First-principles data

crystal	system	method	remark	⁷¹Ga quadrupole coupling constant (C_Q) [MHz]	quadrupole asymmetry parameter η
amorphous Ga-Zn oxide (Ga:Zn = 5:1)	Ga atom (bonded to 4 O; 3.61 Å from the defect) at an O vacancy (charge +2; the missing O was bonded to 3 Ga; nearest metals Ga at 1.9 Å, Ga at 2.6 Å, Ga at 2.8 Å, Ga at 3.0 Å and Ga at 3.0 Å)	DFT-r2SCAN	such values missed their lab check; a learned potential made the glass; includes a lasting rearrangement of the glass	18.3	0.86